| Crystal | Symmetry | Method | Density of states N(E) averaged over approximately EF ± 0.4 eV [states/eV per atom] |
|---|---|---|---|
| PtPd4Se8 | R-3m, #166 | MS0 | 0.349 |